DFT results

HSE06 hybrid DFT gives the tetragonal GeMn2Se4 (101) surface (I-42m, no. 121) (5.1 Å thin film) (remark: not the ground state) a theoretical band gap Eg of 2.1 eV.